First-principles data

Calculations on trigonal Co<sub>3</sub>Mn<sub>5</sub>Nb<sub>3</sub>Zn (P3m1) with DFT-PBEsol yield a density of states within about 0.4 eV of the Fermi level of 1.172 states/eV per atom, a spin polarisation near the Fermi level of -3.38 % and a largest spin moment on one atom of 0.685 μB.